Simulation summary

* TaWGe [P-62m], (10-10) surface, 6.1 Å film: optB88-vdW work function Φ 4.84 eV
* TaSiTe [P4/nmm], neutral Si-on-Te antisite, 24-atom cell, from the pure elements: r2SCAN (remark: doubtful: it includes the strain energy of another functional's geometry) defect formation enthalpy ΔH_f 1.37 eV